Calculated properties

A 2D form of tantalum disulfide was studied in PBE, where its softest optical mode frequency at q = 0 (negative if unstable) equals 214.0 cm-1.
Within PBEsol, beta-lithium aluminide (+2% biaxial strain in the (111) plane, other dimensions held) is found to have a softest optical mode frequency at q = 0 (negative if unstable) of 250.0 cm-1.
tetragonal Pb₃In₂O₆ (I4/mmm, No. 139) was studied in SevenNet-l3i5 (machine-learned potential), where its softest optical mode frequency at q = 0 (negative if unstable) equals -137.7 cm-1.
Within PBE, CuAu-ordered GaSb₀.₅As₀.₅ (+1.6% biaxial strain in the (110) plane) is found to have a softest optical mode frequency at q = 0 (negative if unstable) of 61.46 cm-1.
Within LDA, orthorhombic Pb₂ZnF₆ (Immm, No. 71) is found to have a softest optical mode frequency at q = 0 (negative if unstable) of -77.67 cm-1.
Within PBEsol, cubic Ni₃N₄ (Fd3̄m, No. 227) is found to have a softest optical mode frequency at q = 0 (negative if unstable) of 209.5 cm-1.
Li6O2ClI (P4/mmm) was studied in MACE-MPA-0 (machine-learned potential), where its softest optical mode frequency at q = 0 (negative if unstable) equals 55.74 cm-1.
zinc blende gallium arsenide (-2.4% biaxial strain in the (001) plane, other dimensions held) was studied in PET-OMat-S (machine-learned potential), where its softest optical mode frequency at q = 0 (negative if unstable) equals 266.3 cm-1.
Within PBEsol, rhombohedral Li₂TaNbO₆ (R3, No. 146) (at 4 GPa) is found to have a softest optical mode frequency at q = 0 (negative if unstable) of 151.3 cm-1, an average high-frequency dielectric constant of 5.423, an orientationally averaged refractive index in the long-wavelength limit of 2.329 and a refractive index difference n_e − n_o of 0.010.
Within PBEsol, tetragonal ThGeSe (I4/mmm, No. 139) (on the lattice of ThGeTe) is found to have a softest optical mode frequency at q = 0 (negative if unstable) of -58.95 cm-1.
Within GFN1-xTB (tight binding), tetragonal ordered In₀.₇₅Ga₀.₂₅P (P4̄m2, No. 115) (-1.6% biaxial strain in the (001) plane) is found to have a softest optical mode frequency at q = 0 (negative if unstable) of 49.83 cm-1.
Ti2Ru2CN (I-4m2) was studied in PET-OMat-S (machine-learned potential), where its softest optical mode frequency at q = 0 (negative if unstable) equals 41.31 cm-1.
orthorhombic Sn₄SSe₂Te (Pmmm, No. 47) was studied in PET-OMat-S (machine-learned potential), where its softest optical mode frequency at q = 0 (negative if unstable) equals -91.64 cm-1.
tetragonal NbWO₅ (I4mm, No. 107) was studied in PET-OMat-S (machine-learned potential), where its softest optical mode frequency at q = 0 (negative if unstable) equals -300.3 cm-1.
wurtzite InP (P63mc) was studied in PET-OMat-S+D3(BJ) (machine-learned potential), where its softest optical mode frequency at q = 0 (negative if unstable) equals 49.64 cm-1.
Within PET-OMAD-S (machine-learned potential), orthorhombic Pt₁₀PbSnSi₂ (Pmmm, No. 47) is found to have a softest optical mode frequency at q = 0 (negative if unstable) of 55.27 cm-1.
monoclinic ordered InP₀.₂₅As₀.₇₅ (Cm, No. 8) was studied in GFN1-xTB (tight binding), where its softest optical mode frequency at q = 0 (negative if unstable) equals 16.69 cm-1.
Within MACE-MPA-0 (machine-learned potential), monoclinic La₈N₄Te₃Se₃ (Pm, No. 6) is found to have a softest optical mode frequency at q = 0 (negative if unstable) of 22.84 cm-1.
Within PET-MAD-S 1.6 (machine-learned potential), orthorhombic ordered Sn₀.₅Ge₀.₅O₂ (Cmmm, No. 65) (+4.5% uniaxial strain along [100], other dimensions held) is found to have a softest optical mode frequency at q = 0 (negative if unstable) of 155.6 cm-1.
AlB2N3 (Imm2) was studied in PBE, where its softest optical mode frequency at q = 0 (negative if unstable) equals 352.7 cm-1, its average high-frequency dielectric constant equals 4.779 and its orientationally averaged refractive index in the long-wavelength limit equals 2.186.
Within LDA, tetragonal Pt₂CuAl (P4/mmm, No. 123) (+1.2% uniaxial strain along [001]) is found to have a softest optical mode frequency at q = 0 (negative if unstable) of 95.57 cm-1.
Within GFN1-xTB (tight binding), tetragonal Ga₄Al₃As₆P (I4̄m2, No. 119) is found to have a softest optical mode frequency at q = 0 (negative if unstable) of 41.16 cm-1.
cubic cadmium telluride (+2.4% biaxial strain in the (001) plane) was studied in PET-OMAD-S (machine-learned potential), where its softest optical mode frequency at q = 0 (negative if unstable) equals 137.1 cm-1.
rhombohedral Lu₃GaO₆ (R3, No. 146) was studied in PBE, where its softest optical mode frequency at q = 0 (negative if unstable) equals 110.2 cm-1.
GaCrP (P-62m) was studied in PET-OMat-S (machine-learned potential), where its softest optical mode frequency at q = 0 (negative if unstable) equals 113.8 cm-1.
Within PBE, cubic Ba₂AgSb (Fm3̄m, No. 225) (+2.25% shear strain between [110] and [001]) is found to have a softest optical mode frequency at q = 0 (negative if unstable) of 52.06 cm-1.
orthorhombic tridymite (SiO2) (C2221) (+4.5% uniaxial strain along [010], other dimensions held) was studied in PBEsol, where its softest optical mode frequency at q = 0 (negative if unstable) equals 55.20 cm-1, its average high-frequency dielectric constant equals 2.172 and its orientationally averaged refractive index in the long-wavelength limit equals 1.474. Measurements on unstrained SiO2 (amorphous) find an electronic permittivity of 2.1. Measurements on unstrained SiO2 (amorphous, fused silica) find a refractive index of 1.484 (at 313.2 nm).
Within PET-OMAD-S+D3(BJ) (machine-learned potential), cubic CsKS (F4̄3m, No. 216) is found to have a softest optical mode frequency at q = 0 (negative if unstable) of 95.84 cm-1.
zinc blende indium arsenide (F4̄3m, No. 216) (+2% uniaxial strain along [111]) was studied in PBE, where its softest optical mode frequency at q = 0 (negative if unstable) equals 195.3 cm-1.
Within PET-MAD-S 1.6 (machine-learned potential), tetragonal NbW₂ (I4/mmm, No. 139) (+0.8% biaxial strain in the (001) plane) is found to have a softest optical mode frequency at q = 0 (negative if unstable) of 135.6 cm-1.
Within PET-MAD-S 1.6 (machine-learned potential), a sheet of CdSe is found to have a softest optical mode frequency at q = 0 (negative if unstable) of 33.17 cm-1.
WRu3N4 (P-3m1) was studied in PET-MAD-S 1.6 (machine-learned potential), where its softest optical mode frequency at q = 0 (negative if unstable) equals -85.38 cm-1.